DFT results

Q: What does rev-vdW-DF2 give for Rh(100) with adsorbed cyclo-C(CHCH2)CHCHCHCH?
A: The minimum adsorbate–surface C–Rh distance is 2.11 Å and the r_max(C–C), adsorbate-internal bonds is 1.48 Å.